First-principles data

[DFT-PBEsol] rock salt HfN (001) surface (Fm-3m, #225), 9.0 Å film: work function = 2.22 eV [observed: HfN (Fm-3m): work function 3.7 eV]